compound	case	method	remark	Ga-O bond length (min) [Å]	longest Ga–O bond length [Å]
amorphous InGaZnO4 with 6.9 OH per nm²	surface Ga atom (bonded to 5 O; 4.8 Å below the adsorbate-free surface's top heavy atom) beside the adsorbed product of the step O-H* + O-Ta(NMe2)4* → (O)2Ta(NMe2)3* + HNMe2 (earlier: Ta(NMe2)5 binds at O-H and loses NMe2 as HNMe2), coverage 0.86 per nm²	r2SCAN+rVV10	one small patch, and a learned potential made the glass; the surface is metastable, as it has a lower form; the product may have lower forms	1.82	2.22
bare (010)-oriented β-Ga2O3 surface	surface Ga atom (bonded to 4 O; 0.7 Å below the adsorbate-free surface's top heavy atom) beside reacted H2 (split into H (on Ga) and H (on O)), coverage 0.73 per nm²	r2SCAN+rVV10	the surface is metastable, as it has a lower form; other products may be lower	1.79	2.12